Calculated properties

Q: What does PBEsol (partly with r²SCAN force constants) + T-matrix and Boltzmann transport give for a rhodium-on-carbon substitution (Rh(C)) in zinc-blende carborundum (charge +1, no free-carrier scattering, 1e20 defects/cm³) (remark: the same calculation in r2SCAN missed its lab check on dopants that give free carriers; may not be converged in the phonon mesh; from a small supercell, whose images affect the defect strongly)?
A: The κ_lat at 300 K with the defects modeled as pure mass disorder is 189 W/m-K.

Q: What does PBEsol (partly with r²SCAN force constants) + T-matrix and Boltzmann transport give for a nickel-on-zinc substitution (Ni(Zn)) in zinc monoxide (charge +1, 3 unpaired electrons, no free-carrier scattering, averaged over directions) (remark: the same calculation in r2SCAN missed its lab check on dopants that give free carriers; the defect's scattering is probably a little low; leaves out scattering by the defect's spin or reorientation)?
A: The phononic thermal conductivity at 300 K with 1 × 10¹⁷ defects per cubic centimeter is 46.4 W/m-K, the κ_lat(300 K) at a defect concentration of 1×10¹⁸ cm⁻³ is 46.3 W/m-K, the lattice thermal conductivity at 300 K for a defect concentration of 1 × 10¹⁹ cm⁻³ is 46.0 W/m-K, the κ_latt(300 K) at a defect concentration of 1×10²⁰ cm⁻³ is 43.1 W/m-K and the κ_lat(300 K) at a defect concentration of 1×10²¹ cm⁻³ is 29.7 W/m-K.

Q: What does r²SCAN + T-matrix and Boltzmann transport give for a silicon-on-zinc substitution (Si(Zn)) in IGZO (space group R3m) (ordered model, charge +2, no free-carrier scattering, 1e20 defects/cm³, averaged over directions) (remark: this method missed its lab check on dopants that give free carriers; the real, disordered material conducts heat much less well)?
A: The κ_lat at 300 K with the defects modeled as pure mass disorder is 23.7 W/m-K.

Q: What does r²SCAN + T-matrix and Boltzmann transport give for a vacancy on the O sublattice of magnesium monoxide (charge +2, no free-carrier scattering) (remark: this method missed its lab check on dopants that give free carriers; the defect's scattering is probably a little low; a lower structure may have been missed; this charge state may not be the stable one)?
A: The phononic thermal conductivity at 300 K with 1 × 10¹⁷ defects per cubic centimeter is 53.8 W/m-K, the κ_lat(300 K) at a defect concentration of 1×10¹⁸ cm⁻³ is 53.6 W/m-K, the lattice thermal conductivity at 300 K for a defect concentration of 1 × 10¹⁹ cm⁻³ is 52.1 W/m-K, the κ_latt(300 K) at a defect concentration of 1×10²⁰ cm⁻³ is 42.4 W/m-K and the κ_lat(300 K) at a defect concentration of 1×10²¹ cm⁻³ is 21.7 W/m-K.

Task: estimate the r²SCAN + T-matrix and Boltzmann transport result for interstitial Cu in zinc-blende AlAs (space group F-43m) (charge +1, no free-carrier scattering) (remark: this method missed its lab check on dopants that give free carriers; the defect's scattering is probably a little low).
Answer: phononic thermal conductivity at 300 K with 1 × 10¹⁷ defects per cubic centimeter 100 W/m-K, κ_lat(300 K) at a defect concentration of 1×10¹⁸ cm⁻³ 95.7 W/m-K, lattice thermal conductivity at 300 K for a defect concentration of 1 × 10¹⁹ cm⁻³ 73.9 W/m-K, κ_latt(300 K) at a defect concentration of 1×10²⁰ cm⁻³ 33.3 W/m-K and κ_lat(300 K) at a defect concentration of 1×10²¹ cm⁻³ 12.6 W/m-K

Task: estimate the r²SCAN + T-matrix and Boltzmann transport result for Cu on Si's site in diamond cubic Si (space group Fd-3m) (charge -1, no free-carrier scattering) (remark: this method missed its lab check on dopants that give free carriers; rough, as its electronic state depends on the k-points; sensitive to a small gap between the defect's levels).
Answer: phononic thermal conductivity at 300 K with 1 × 10¹⁷ defects per cubic centimeter 164 W/m-K, κ_lat(300 K) at a defect concentration of 1×10¹⁸ cm⁻³ 154 W/m-K, lattice thermal conductivity at 300 K for a defect concentration of 1 × 10¹⁹ cm⁻³ 117 W/m-K and κ_latt(300 K) at a defect concentration of 1×10²⁰ cm⁻³ 53.6 W/m-K

Task: estimate the HSE06 (partly with r²SCAN force constants) + T-matrix and Boltzmann transport result for a magnesium-on-aluminum substitution (Mg(Al)) in corundum (aluminum(III) oxide) (charge -1, no free-carrier scattering, averaged over directions) (remark: the same calculation in r2SCAN missed its lab check on dopants that give free carriers; the defect's scattering is probably a little low).
Answer: phononic thermal conductivity at 300 K with 1 × 10¹⁷ defects per cubic centimeter 37.3 W/m-K, κ_lat(300 K) at a defect concentration of 1×10¹⁸ cm⁻³ 37.3 W/m-K, lattice thermal conductivity at 300 K for a defect concentration of 1 × 10¹⁹ cm⁻³ 37.2 W/m-K, κ_latt(300 K) at a defect concentration of 1×10²⁰ cm⁻³ 36.0 W/m-K and κ_lat(300 K) at a defect concentration of 1×10²¹ cm⁻³ 29.7 W/m-K

Task: estimate the r²SCAN + T-matrix and Boltzmann transport result for a substitutional oxygen dopant (O(Ge)) in germanium (neutral, O relaxed off the site) (remark: this method missed its lab check; rough, as an atom is too loosely held to be harmonic; sensitive to a small gap between the defect's levels).
Answer: phononic thermal conductivity at 300 K with 1 × 10¹⁷ defects per cubic centimeter 60.1 W/m-K, κ_lat(300 K) at a defect concentration of 1×10¹⁸ cm⁻³ 58.1 W/m-K, lattice thermal conductivity at 300 K for a defect concentration of 1 × 10¹⁹ cm⁻³ 46.7 W/m-K and κ_latt(300 K) at a defect concentration of 1×10²⁰ cm⁻³ 22.9 W/m-K

Q: What does HSE06 (partly with r²SCAN force constants) + T-matrix and Boltzmann transport give for a germanium-on-aluminum substitution (Ge(Al)) in aluminium nitride (charge +1, no free-carrier scattering, 1e20 defects/cm³, averaged over directions) (remark: the same calculation in r2SCAN missed its lab check on dopants that give free carriers; the defect's scattering is probably a little low)?
A: The lattice thermal conductivity κ_L at 300 K including only the force-constant perturbation of the defect is 321 W/m-K.

Q: What does PBEsol (partly with r²SCAN force constants) + T-matrix and Boltzmann transport give for an indium-on-gallium substitution (In(Ga)) in gallium monophosphide (neutral) (remark: the same calculation in r2SCAN missed its lab check)?
A: The phononic thermal conductivity at 300 K with 1 × 10¹⁷ defects per cubic centimeter is 96.6 W/m-K, the κ_lat(300 K) at a defect concentration of 1×10¹⁸ cm⁻³ is 94.0 W/m-K, the lattice thermal conductivity at 300 K for a defect concentration of 1 × 10¹⁹ cm⁻³ is 78.7 W/m-K, the κ_latt(300 K) at a defect concentration of 1×10²⁰ cm⁻³ is 48.6 W/m-K and the κ_lat(300 K) at a defect concentration of 1×10²¹ cm⁻³ is 23.3 W/m-K.

Q: What does PBEsol (partly with r²SCAN force constants) + T-matrix and Boltzmann transport give for a potassium-on-gallium substitution (K(Ga)) in gallium mononitride (charge -2, no free-carrier scattering, 1e20 defects/cm³, averaged over directions) (remark: the same calculation in r2SCAN missed its lab check on dopants that give free carriers)?
A: The κ_lat at 300 K with the defects modeled as pure mass disorder is 179 W/m-K.

Q: What does r²SCAN + T-matrix and Boltzmann transport give for an aluminum interstitial defect (Alᵢ) in zinc-blende boron nitride (charge +3, no free-carrier scattering, 1e20 defects/cm³) (remark: this method missed its lab check on dopants that give free carriers; the defect's scattering is probably a little low)?
A: The κ_L (300 K, massless defect, IFC perturbation only) is 345 W/m-K.

Q: What does HSE06 (partly with r²SCAN force constants) + T-matrix and Boltzmann transport give for Zr on B's site in zinc-blende BP (space group F-43m) (charge +1, Zr relaxed off the site, no free-carrier scattering) (remark: the same calculation in r2SCAN missed its lab check on dopants that give free carriers; rough, as it's largely extrapolated to long waves; from a small supercell, whose images affect the defect strongly)?
A: The κ_lat(300 K) at a defect concentration of 1×10²¹ cm⁻³ is 40.8 W/m-K.

Q: What does r²SCAN + T-matrix and Boltzmann transport give for a substitutional potassium dopant (K(C)) in carbon (space group Fd3̄m) (charge +1, 2 unpaired electrons, no free-carrier scattering) (remark: this method missed its lab check on dopants that give free carriers; leaves out scattering by the defect's spin or reorientation; rough, as it's largely extrapolated to long waves)?
A: The κ_lat(300 K) at a defect concentration of 1×10²¹ cm⁻³ is 180 W/m-K.

Q: What does HSE06 (partly with r²SCAN force constants) + T-matrix and Boltzmann transport give for W on Sn's site in rutile SnO2 (space group P42/mnm) (charge +2, no free-carrier scattering, 1e20 defects/cm³, averaged over directions) (remark: the same calculation in r2SCAN missed its lab check on dopants that give free carriers; the defect's scattering is probably a little low; the change in the bonds probably reaches beyond the atoms calculated)?
A: The lattice thermal conductivity at 300 K with a boundary scattering length of 20 nm is 9.91 W/m-K, the lattice thermal conductivity at 300 K with a boundary scattering length of 100 nm is 16.8 W/m-K and the lattice thermal conductivity at 300 K with a boundary scattering length of 1000 nm is 25.2 W/m-K.

Q: What does HSE06 (partly with r²SCAN force constants) + T-matrix and Boltzmann transport give for a carbon-on-germanium substitution (C(Ge)) in zinc-blende Ge₀.₅Si₀.₅ (space group F4̄3m) (ordered model, neutral, 1e20 defects/cm³) (remark: the same calculation in r2SCAN missed its lab check; the real, disordered material conducts heat much less well)?
A: The lattice thermal conductivity at 300 K with a boundary scattering length of 20 nm is 7.93 W/m-K, the lattice thermal conductivity at 300 K with a boundary scattering length of 100 nm is 17.7 W/m-K and the lattice thermal conductivity at 300 K with a boundary scattering length of 1000 nm is 39.7 W/m-K.